Calculated properties

r²SCAN+U run on AgCrMo₂O₈ in P-3m1 finished: mean electron mass = 2.40 m_e